Relaxed structures from a DFT study of interstitial H near the interface of amorphous La2O3 on amorphous SiO2

They can include metastable forms and reference structures, such as a clean host or a free molecule. Learned potentials proposed many of the starting structures, and made any amorphous part.

A periodic cell (HLa72O248Si70, charge +1), relaxed in HSE06:
391
Lattice="11 11 0 -11 11 0 0 0 26.0342" pbc="T T T"
Si 1.443 3.827 0.029
O 4.622 5.757 0.047
La -6.165 10.453 0.008
La 4.866 10.447 0.104
Si 1.349 14.859 0.08
O -5.344 8.119 0.241
O 0.876 8.081 0.344
O 5.666 8.122 0.286
O 0.972 19.17 0.319
La -9.681 11.832 0.471
La 1.306 11.84 0.479
O 7.395 10.811 0.591
O -3.649 10.855 0.561
La -2.355 2.937 0.773
O 0.092 3.437 0.831
La -0.525 6.087 0.801
O 9.946 11.443 0.823
La -2.291 14.021 0.778
O 2.734 3.225 0.853
O -1.063 11.371 0.87
O 0.1 14.218 0.88
O 2.712 14.327 0.859
La -0.677 17.464 0.904
O 2.975 10.412 1.122
O -8.001 10.456 1.095
La 2.864 7.043 1.387
La 2.802 18.006 1.399
H -0.829 8.73 1.529
O -4.876 14.306 1.538
O 6.13 14.289 1.531
O -2.174 4.953 2.187
O -2.194 15.97 2.201
O -1.339 8.423 2.293
La -3.902 9.062 2.443
La 7.242 9.011 2.5
O -5.639 10.577 2.453
O 5.354 10.591 2.457
O -1.518 19.256 2.547
O 1.02 6.026 2.557
O 0.905 17.148 2.593
La -4.522 5.324 2.784
La -4.519 16.354 2.775
O 4.119 5.729 2.923
O -9.73 11.914 2.904
O 1.286 11.925 2.941
O 8.585 13.046 2.852
O -2.403 13.073 2.862
O 4.114 16.688 2.93
La 2.724 3.852 3.34
La 10.055 11.05 3.298
La -0.954 11.107 3.342
O -8.178 8.296 3.37
O 2.726 8.267 3.401
La 6.326 12.549 3.431
La -4.667 12.588 3.4
La 2.715 14.816 3.35
La -7.909 10.599 3.483
La 3.097 10.612 3.495
O -4.592 7.498 3.974
O 6.373 7.511 4.031
O 4.066 13.21 4.088
O -6.901 13.26 4.108
La -1.402 3.886 4.239
La 0.325 7.524 4.191
La 0.132 18.547 4.22
O -3.058 10.168 4.284
La -1.426 14.903 4.251
O 7.921 10.252 4.373
O -4.042 15.127 4.544
O -4.025 4.119 4.561
O 0.342 9.748 4.823
O 0.371 20.807 4.828
O 0.993 3.646 4.878
La -7 7.106 4.95
O 0.975 14.663 4.89
O -0.896 1.637 5.042
La 4.033 7.116 4.96
O -0.906 12.653 5.095
O 3.569 4.915 5.598
O -0.969 5.805 5.591
O 3.554 15.891 5.611
O -1.021 16.804 5.639
O -4.575 12.489 5.691
O 6.367 12.484 5.731
La 1.219 1.52 5.805
La 1.227 12.552 5.83
O 1.798 7.326 6.04
O -8.015 10.739 5.983
O 2.957 10.753 5.993
O 1.79 18.329 6.043
La -3.639 8.552 6.062
La 7.353 8.565 6.098
La -5.66 14.48 6.165
La 5.344 14.498 6.191
La 8.463 11.985 6.493
La -2.529 12.018 6.571
La 1.433 5.108 6.771
O -5.792 8.188 6.826
La 1.421 16.131 6.776
O 5.2 8.204 6.855
La 1.317 9.426 7.027
La 1.328 20.42 7.011
O -2.275 3.089 7.563
O -3.686 10.292 7.612
O 7.318 10.316 7.645
O -2.291 14.129 7.591
O 1.448 2.774 7.742
La -2.212 5.585 7.739
La -6.176 10.528 7.721
La 4.82 10.555 7.727
O -0.451 10.952 7.657
O 10.571 11.018 7.657
O -2.277 7.866 7.803
O 1.42 13.787 7.769
La -2.217 16.622 7.769
O -2.227 18.914 7.805
O -4.731 4.936 8.05
O -4.74 15.968 8.064
O -6.002 13.038 8.255
O 4.978 13.039 8.277
O -0.1 5.253 8.594
O -0.1 16.285 8.62
O -8.223 9.887 8.666
O 2.771 9.911 8.677
O 2.896 5.412 8.829
O 2.903 16.425 8.838
La -6.164 6.798 9.049
La 4.816 6.8 9.054
La -0.466 2.879 9.23
La -1.736 9.714 9.152
La 9.297 9.774 9.159
La 7.002 13.948 9.246
La -0.482 13.933 9.278
La -4.02 13.994 9.261
La -7.855 13.951 9.37
La 3.139 13.968 9.383
O -5.834 9.143 9.795
O 5.154 9.161 9.814
O -2.144 12.379 9.993
O 8.879 12.359 10.015
O -2.427 4.498 10.114
O -2.42 15.519 10.145
La 1.164 6.108 10.436
La 1.182 17.132 10.449
O 0.001 8.466 10.478
O 0.075 19.526 10.5
O 1.147 3.698 10.73
O 1.158 14.718 10.752
La -8.135 9.835 10.886
La 2.911 9.853 10.892
O -8.37 12.234 10.895
O 2.648 12.245 10.916
O -4.866 6.581 11.091
O 6.13 6.581 11.095
O 3.194 7.275 11.109
O 3.207 18.285 11.126
O -2.537 9.824 11.4
O 8.484 9.822 11.405
O 6.517 13.412 11.549
O -6.839 14.808 11.503
O 4.162 14.814 11.517
O -4.492 13.404 11.556
La 6.381 8.849 11.683
La -4.641 8.851 11.686
La -2.973 5.345 12.101
La -2.981 16.354 12.131
La -2.483 12.148 12.181
La 8.522 12.15 12.203
O -6.161 10.539 12.43
O 4.881 10.552 12.429
Si -5.629 14.175 12.397
Si 5.382 14.18 12.397
La 1.993 2.603 12.563
O -0.319 6.256 12.639
La -0.739 8.737 12.627
La 2.005 13.61 12.581
O -0.311 17.273 12.643
La -0.728 19.75 12.64
La 4.246 6.101 12.77
La 4.255 17.099 12.78
O 0.019 1.475 12.997
O 1.552 9.684 13.032
O 0.02 12.485 12.973
O -9.454 9.696 13.052
O -2.164 3.372 13.222
O 1.963 5.059 13.203
O -2.172 14.371 13.221
O -5.01 15.448 13.166
O 6.006 15.453 13.162
O 1.966 16.067 13.217
O -2.814 7.581 13.342
O -6.403 13.088 13.376
O 4.615 13.094 13.383
O -2.814 18.593 13.354
Si -6.272 11.483 13.708
Si 4.748 11.49 13.709
Si 0.584 5.62 13.828
Si 0.584 16.629 13.834
O -5.31 7.691 13.872
O 5.688 7.69 13.864
O -1.489 10.705 13.949
O 9.503 10.703 13.972
Si -0.404 0.791 14.416
O 3.328 11.2 14.441
Si -0.399 11.796 14.391
Si -8.961 10.196 14.491
Si 2.044 10.191 14.47
O -7.682 11.209 14.464
Si -3.862 7.738 14.58
Si 7.13 7.739 14.586
O -4.923 11.338 14.626
O 6.091 11.349 14.639
O -0.246 15.485 14.648
Si -1.543 3.492 14.697
O -0.235 4.476 14.652
Si -1.546 14.491 14.693
O 0.953 6.819 14.917
O 0.951 17.822 14.931
O -10.14 11.091 15.191
O 0.869 11.099 15.162
O -1.066 2.04 15.272
O 2.5 8.893 15.343
O -1.055 13.041 15.256
O 3.531 6.36 15.418
O -8.496 8.894 15.353
O 7.339 9.146 15.379
O -3.638 9.153 15.356
O 3.531 17.358 15.422
O -2.705 4.111 15.664
O -3.568 6.596 15.698
Si 2.229 7.362 15.742
O -2.71 15.103 15.667
O -3.577 17.585 15.693
Si 2.232 18.363 15.75
Si -4.292 10.516 15.886
Si 6.693 10.515 15.904
O -5.343 15.765 16.186
O 5.664 15.772 16.178
Si -3.737 5.143 16.359
Si -3.743 16.135 16.362
Si 4.241 5.413 16.593
Si 4.251 16.418 16.596
O -3.189 11.404 16.673
O 7.797 11.374 16.72
O 3.121 4.296 16.943
O -5.518 10.205 16.892
O 5.438 10.224 16.881
O 3.139 15.297 16.959
O 2.091 7.333 17.356
O 2.101 18.335 17.364
O 0.985 2.864 17.732
O 0.992 13.876 17.731
O -3.368 5.155 17.95
O 4.475 6.398 17.855
O 4.493 17.409 17.85
Si -2.696 12.148 18.015
O -3.37 16.154 17.953
O -1.104 1.314 18.135
Si 8.286 12.137 18.054
O -1.089 12.331 18.099
Si 2.392 3.523 18.164
O -3.409 13.59 18.185
O 7.583 13.587 18.183
Si 2.397 14.529 18.175
Si 3.333 7.417 18.409
Si -5.791 9.865 18.438
Si 5.184 9.869 18.427
Si 3.35 18.423 18.41
O -7.067 8.902 18.536
O 3.918 8.895 18.534
O -7.573 13.373 18.612
O 3.416 13.37 18.635
Si -0.225 13.538 18.75
Si -0.231 2.53 18.756
O -1.215 3.814 18.907
Si -2.834 3.937 18.874
O -1.21 14.821 18.905
Si -2.829 14.939 18.879
O 6.535 9.161 19.019
O -4.46 9.15 19.066
O -6.142 11.227 19.238
O 4.832 11.218 19.25
O -3.112 11.334 19.333
O 1.979 4.527 19.376
O 7.85 11.354 19.391
O 1.973 15.535 19.381
O 2.868 6.924 19.848
Si -7.214 12.3 19.761
Si 3.769 12.294 19.783
O 2.888 17.923 19.846
Si -3.377 9.914 20.006
Si 7.587 9.903 20.009
O 0.392 2.159 20.215
O 9.035 9.206 20.24
O -8.55 11.524 20.237
O 0.379 13.153 20.213
O -1.941 9.202 20.257
O 2.435 11.526 20.274
O -3.35 4.065 20.398
O -3.334 15.07 20.409
Si 2.507 5.515 20.536
Si 2.512 16.522 20.538
O 4.406 13.146 21.006
O -6.584 13.155 20.987
O 3.827 4.798 21.115
Si -9.872 11.983 21.062
Si 1.111 11.997 21.091
O 3.825 15.792 21.113
O 0.067 21.784 21.144
O 0.345 8.204 21.218
O 0.053 10.795 21.199
O 0.314 19.196 21.205
Si -0.732 9.4 21.34
Si -0.746 20.409 21.31
O 6.771 10.053 21.388
O -4.152 10.158 21.394
O 1.482 5.919 21.734
O 1.493 16.938 21.735
Si -6.588 14.508 21.863
Si 4.402 14.506 21.872
Si -3.541 3.841 21.977
Si -3.527 14.83 21.987
Si 1.341 18.49 22.24
O 2.858 19.118 22.221
Si 1.341 7.465 22.261
O 2.862 8.075 22.278
O -5.107 14.861 22.345
O 5.884 14.858 22.348
O -9.322 12.489 22.502
O 1.648 12.528 22.529
O -2.968 13.383 22.496
O 8.032 13.41 22.51
O -2.888 5.067 22.783
O -1.436 9.375 22.783
O -2.852 16.021 22.825
O -1.45 20.438 22.754
Si -4.671 10.083 22.884
Si 6.293 10.058 22.897
O -6.228 9.696 23.08
O 4.745 9.669 23.173
O -7.453 14.261 23.214
O 3.54 14.279 23.227
Si -7.129 8.385 23.429
Si 3.853 8.345 23.504
O 6.399 11.536 23.531
O -4.571 11.53 23.595
O -3.827 8.985 23.711
O 7.179 9.01 23.745
O 0.846 18.772 23.748
O -6.12 7.191 23.803
O 0.814 7.724 23.764
Si -8.497 13.103 23.757
Si 2.467 13.157 23.785
O 4.886 7.166 23.861
Si -3.429 12.669 23.888
Si 7.54 12.657 23.871
Si -2.234 19.715 23.938
Si -2.25 8.689 23.968
O -1.961 18.144 24.003
O -1.994 7.117 24.106
Si -2.73 5.674 24.27
Si -2.663 16.701 24.276
O -2.181 11.913 24.617
O 8.778 11.88 24.593
O 1.402 2.881 24.684
O 1.376 13.965 24.689
O -7.949 8.711 24.803
O -10.047 10.332 24.764
O 0.922 10.274 24.82
O -7.594 12.238 24.776
O 3.347 12.284 24.821
O 3.004 8.621 24.873
O -4.029 13.723 24.919
O 6.919 13.673 24.927
Si 1.348 19.821 24.941
O -4.16 5.969 25
Si 1.298 8.758 24.981
O -4.082 17.029 25.019
O -1.858 4.802 25.259
Si -5.508 6.841 25.29
Si 5.547 6.842 25.331
O -1.776 15.913 25.32
O -1.867 9.342 25.387
O 9.183 9.327 25.371
La -6.116 14.495 25.732
La 4.84 14.505 25.737
O 1.559 5.394 25.841
Si 8.821 10.838 25.884
Si -2.2 10.858 25.898
O 1.346 16.435 25.965
O 4.521 16.781 26.016

A periodic cell (HLa72O248Si70, net moment 1 μB), relaxed in HSE06:
391
Lattice="11 11 0 -11 11 0 0 0 26.0342" pbc="T T T"
Si 1.248 3.837 0.081
La -6.173 10.422 0.091
La 4.784 10.397 0.11
Si 1.396 14.852 0.136
O -5.345 8.109 0.195
O 5.635 8.07 0.242
La 1.196 11.772 0.204
O 0.962 8.087 0.34
O 0.914 19.173 0.305
La -9.769 11.817 0.467
O -3.683 10.818 0.609
O 7.299 10.846 0.625
La -2.437 3.032 0.769
O -1.108 11.364 0.816
La -2.277 13.957 0.799
O 0.138 14.118 0.85
O 0.023 3.163 0.883
O 2.652 3.442 0.866
La -0.814 6.465 0.907
O 9.88 11.356 0.888
O 2.761 14.402 0.937
La -0.683 17.411 0.937
O -8.052 10.456 1.109
O 2.87 10.546 1.091
La 2.708 6.681 1.34
O 6.213 14.32 1.424
La 2.781 18.087 1.397
O -4.898 14.23 1.563
O -2.308 5.004 2.193
O -2.161 15.876 2.226
La -3.856 8.861 2.439
La 7.22 8.939 2.453
O -5.668 10.464 2.456
O 5.238 10.455 2.454
O -1.567 19.128 2.537
O 0.725 5.941 2.583
O -1.515 8.316 2.591
O 0.957 17.098 2.639
La -4.484 16.264 2.798
O 4.135 5.564 2.904
O -9.749 11.946 2.923
O -2.388 12.993 2.861
O 8.462 13.094 2.903
O 4.137 16.939 2.925
H 1.749 12.521 3.05
La -4.566 5.137 3.123
O 2.651 8.004 3.301
La -1.081 10.932 3.269
La 10.01 11.113 3.338
La 6.282 12.46 3.34
La 2.787 3.656 3.382
La 2.953 10.279 3.435
La -4.614 12.413 3.429
O 2.627 19.352 3.412
La -7.927 10.645 3.495
La 2.829 15.074 3.462
O 2.503 12.662 3.682
O 5.05 14.389 3.939
O 6.365 7.454 4.004
La -1.218 3.983 4.104
O -4.656 7.505 4.079
La 0.286 7.538 4.147
O -6.869 13.052 4.065
La 0.144 18.574 4.216
O -3.139 10.245 4.26
O 7.861 10.254 4.286
La -1.394 14.868 4.285
O 0.652 9.928 4.577
O -3.975 15.103 4.586
O 1.084 3.569 4.919
La 4.062 7.003 4.924
O 0.23 20.831 4.909
O -0.928 1.72 5.043
La -7.053 7.257 4.975
O -0.845 12.563 5.024
O 1.002 14.715 4.972
O -3.479 4.565 5.152
O 3.634 4.831 5.598
O -0.704 5.79 5.563
O 6.273 12.506 5.646
O -1.044 16.804 5.643
O -4.544 12.453 5.739
O 3.592 16.044 5.696
La 1.251 12.562 5.829
La 1.142 1.474 5.914
O 3.119 10.714 5.931
O 1.894 7.339 6.041
La -3.707 8.581 6.049
O -8.062 10.691 6.008
La 7.354 8.575 6.061
O 1.731 18.369 6.091
La -5.58 14.456 6.2
La 5.529 14.651 6.23
La 8.384 12.082 6.438
La -2.47 11.997 6.579
La 1.445 5.106 6.756
O 5.229 8.155 6.836
La 1.441 16.163 6.823
O -5.837 8.243 6.875
La 1.435 9.435 6.94
La 1.278 20.42 7.07
La -2.256 5.48 7.415
O -0.487 10.736 7.537
O -3.663 10.295 7.645
O 7.321 10.36 7.586
O -2.253 14.134 7.557
O -2.386 3.035 7.686
O -2.343 7.767 7.696
La 4.845 10.625 7.661
O 10.543 11.124 7.663
La -2.211 16.655 7.747
O 1.433 2.78 7.789
La -6.192 10.542 7.759
O 1.412 13.786 7.813
O -2.24 18.954 7.793
O -4.717 15.957 8.051
O -4.717 5.014 8.167
O -5.999 13.049 8.279
O 5.006 13.066 8.276
O -0.163 5.216 8.527
O 2.77 10.02 8.639
O -0.099 16.34 8.65
O -8.245 9.925 8.695
O 2.89 5.431 8.828
O 2.916 16.44 8.884
La 4.818 6.816 9.02
La -6.135 6.811 9.066
La -1.742 9.561 9.081
La 9.252 9.862 9.138
La -0.508 2.905 9.268
La -3.993 13.983 9.251
La -0.476 14.015 9.316
La -7.868 13.965 9.378
La 3.154 13.977 9.385
La 6.978 13.999 9.363
O -5.831 9.166 9.815
O 5.146 9.171 9.799
O -2.116 12.422 9.968
O 8.87 12.321 10.066
O -2.418 15.527 10.14
O -2.39 4.408 10.261
La 1.118 6.114 10.378
O -0.024 8.388 10.45
La 1.214 17.168 10.472
O 0.12 19.583 10.499
O 1.144 3.721 10.742
O 1.181 14.751 10.775
La -8.157 9.846 10.909
La 2.939 9.877 10.857
O -8.37 12.249 10.917
O 2.662 12.265 10.93
O -4.858 6.603 11.143
O 6.122 6.587 11.074
O 3.176 7.297 11.085
O 3.219 18.312 11.164
O -2.519 9.814 11.359
O 8.475 9.808 11.402
O -4.486 13.41 11.549
O -6.837 14.815 11.509
O 4.193 14.81 11.533
O 6.5 13.345 11.636
La -4.636 8.872 11.701
La 6.374 8.852 11.669
La -2.462 12.143 12.137
La -2.993 16.358 12.123
La -2.939 5.357 12.153
La 8.524 12.149 12.24
O -6.172 10.546 12.444
O 4.873 10.561 12.424
Si -5.622 14.18 12.394
Si 5.383 14.169 12.448
La 1.992 2.619 12.572
O -0.331 6.249 12.649
La -0.736 8.737 12.606
La 2.015 13.625 12.589
O -0.291 17.292 12.646
La -0.726 19.763 12.619
La 4.228 6.109 12.727
La 4.286 17.11 12.793
O 0.037 1.477 13.038
O 1.56 9.679 13.005
O 0.028 12.48 12.954
O -9.464 9.705 13.077
O 1.968 5.065 13.212
O -2.164 14.372 13.209
O 6.017 15.442 13.201
O -5.005 15.458 13.158
O 1.985 16.082 13.23
O -2.162 3.358 13.257
O -2.815 18.585 13.337
O -2.795 7.63 13.374
O -6.394 13.099 13.382
O 4.582 13.1 13.43
Si -6.281 11.494 13.717
Si 4.738 11.488 13.713
Si 0.584 5.616 13.828
Si 0.598 16.641 13.836
O -5.296 7.71 13.901
O 5.685 7.683 13.851
O -1.496 10.708 13.925
O 9.515 10.696 13.995
Si -0.395 0.786 14.447
Si 2.042 10.175 14.45
Si -0.399 11.791 14.369
Si -8.962 10.203 14.511
O -7.693 11.23 14.475
O 3.327 11.178 14.451
Si 7.128 7.73 14.568
Si -3.849 7.764 14.606
O -4.94 11.337 14.642
O 6.088 11.34 14.632
O -0.238 15.49 14.636
Si -1.53 3.485 14.721
O -0.22 4.464 14.66
Si -1.535 14.491 14.679
O 0.944 6.813 14.921
O 0.961 17.826 14.942
O 0.861 11.077 15.141
O -10.14 11.081 15.233
O -1.038 13.041 15.24
O -1.059 2.035 15.306
O 2.499 8.876 15.323
O 3.53 6.341 15.407
O -8.475 8.899 15.361
O 7.34 9.136 15.363
O -3.64 9.167 15.406
O 3.546 17.367 15.433
O -2.686 4.125 15.684
O -3.549 6.608 15.711
Si 2.231 7.347 15.73
O -2.693 15.099 15.666
O -3.572 17.579 15.678
Si 2.243 18.368 15.754
Si -4.299 10.538 15.905
Si 6.706 10.508 15.889
O -5.329 15.753 16.173
O 5.681 15.785 16.2
Si -3.719 5.157 16.373
Si -3.732 16.131 16.353
Si 4.25 5.395 16.574
Si 4.262 16.427 16.607
O -3.189 11.445 16.655
O 7.822 11.377 16.678
O 3.148 4.259 16.926
O -5.511 10.245 16.935
O 5.47 10.219 16.89
O 3.15 15.304 16.963
O 2.096 7.323 17.344
O 2.104 18.339 17.367
O 1.03 2.801 17.724
O 0.976 13.905 17.72
O 4.481 6.38 17.836
O -3.369 16.166 17.948
O 4.496 17.416 17.865
O -3.342 5.168 17.963
Si 8.307 12.139 18.013
Si -2.703 12.171 18.006
O -1.083 1.289 18.127
O -1.097 12.355 18.092
O 7.623 13.598 18.139
Si 2.421 3.494 18.153
O -3.419 13.609 18.192
Si 2.39 14.538 18.168
Si 3.342 7.403 18.39
Si 5.187 9.863 18.43
Si 3.348 18.43 18.414
O -7.072 8.909 18.537
O 3.925 8.881 18.51
Si -5.795 9.873 18.47
O -7.54 13.365 18.642
O 3.389 13.358 18.617
Si -0.202 2.505 18.739
Si -0.234 13.559 18.745
O -1.163 3.81 18.841
Si -2.782 3.933 18.849
O -1.22 14.838 18.919
Si -2.84 14.957 18.889
O -4.471 9.15 19.104
O 6.52 9.159 19.063
O 4.812 11.212 19.237
O 1.983 4.516 19.339
O -6.152 11.215 19.297
O -3.126 11.341 19.309
O 7.836 11.363 19.337
O 1.972 15.54 19.378
O 2.879 6.908 19.828
Si -7.221 12.296 19.807
Si 3.757 12.294 19.771
O 2.877 17.933 19.848
Si -3.388 9.941 20.02
Si 7.58 9.941 20.014
O 0.379 2.153 20.22
O 0.375 13.159 20.202
O -1.952 9.234 20.275
O 9.021 9.242 20.266
O -8.566 11.532 20.273
O 2.429 11.53 20.287
O -3.251 4.027 20.387
O -3.351 15.082 20.418
Si 2.501 5.5 20.506
Si 2.507 16.529 20.535
O -6.602 13.147 21.04
O 4.411 13.159 20.974
O 3.81 4.785 21.108
Si -9.888 11.996 21.099
Si 1.106 12.015 21.096
O 3.827 15.807 21.099
O 0.307 8.207 21.238
O 0.053 10.81 21.226
O 0.27 19.192 21.205
O 0.055 21.792 21.204
Si -0.769 20.419 21.349
Si -0.747 9.421 21.366
O -4.156 10.236 21.401
O 6.789 10.177 21.391
O 1.448 5.897 21.677
O 1.48 16.939 21.727
Si 4.436 14.521 21.834
Si -6.609 14.515 21.893
Si -3.492 3.784 21.956
Si -3.544 14.833 21.998
Si 1.315 7.428 22.239
O 2.829 8.056 22.231
Si 1.306 18.489 22.233
O 2.801 19.155 22.199
O 5.926 14.876 22.259
O -5.124 14.874 22.359
O -9.345 12.529 22.531
O 1.638 12.591 22.519
O 8.015 13.319 22.467
O -2.996 13.378 22.5
O -2.811 4.959 22.809
O -1.468 9.405 22.799
O -2.851 16.009 22.84
O -1.47 20.415 22.794
Si -4.741 10.147 22.868
Si 6.267 10.078 22.881
O -6.297 9.747 23.012
O 4.714 9.673 23.062
O -7.485 14.3 23.242
O 3.603 14.29 23.204
Si 3.847 8.348 23.429
Si -7.179 8.435 23.399
O 6.366 11.519 23.6
O -4.673 11.591 23.591
O -6.149 7.255 23.745
O 7.128 8.98 23.687
O -3.892 9.064 23.707
O 0.812 18.751 23.743
O 4.884 7.173 23.785
O 0.828 7.613 23.762
Si -8.548 13.164 23.8
Si 2.514 13.191 23.756
Si -2.327 8.705 23.943
Si -3.475 12.668 23.89
Si 7.518 12.651 23.874
O -2.109 7.13 24.003
Si -2.296 19.7 23.958
O -2.016 18.132 24.056
Si -2.774 5.666 24.259
Si -2.703 16.676 24.306
O -2.262 11.826 24.584
O 8.74 11.892 24.645
O 1.331 2.928 24.702
O 0.862 10.169 24.665
O -10.12 10.324 24.745
O 1.47 14.009 24.703
O 3.02 8.64 24.808
O -7.996 8.738 24.782
O 3.345 12.243 24.755
O -7.653 12.313 24.842
O 6.924 13.749 24.849
O -4.258 5.926 24.896
Si 1.318 8.684 24.937
O -4.022 13.727 24.941
Si 1.297 19.819 24.928
O -4.149 16.965 25.009
Si -5.565 6.849 25.231
Si 5.485 6.809 25.274
O -1.901 4.933 25.353
O -1.938 9.275 25.403
O 9.053 9.326 25.4
O -1.819 15.893 25.356
La 4.857 14.573 25.747
La -6.151 14.44 25.77
O 1.171 5.405 25.904
O 4.501 5.719 25.943
Si -2.266 10.804 25.896
Si 8.735 10.842 25.929
O 4.406 16.832 25.925
O 1.305 16.426 26.011
